Computed values

Crystal  Case  Functional  Remark  Average Se nearest-neighbor distance [angstrom]  Shift of Se away from its nominal lattice site [angstrom]  Average nearest-neighbor distance of the replaced atom in the undoped crystal [angstrom]
GaAs (F-43m) with Se on 3.7% of the As sites (8.1×10²⁰ cm⁻³)  periodic array of neutral dopants, at the undoped r2SCAN lattice, site symmetry -43m  r2SCAN  not checked against measurements  2.555  0.00  2.454